Simulation summary

Task: estimate the LDA result for carbon tetrabromide phase II (at p = 2 GPa).
Answer: hole effective mass mh* harmonically averaged over directions 4.655 m_e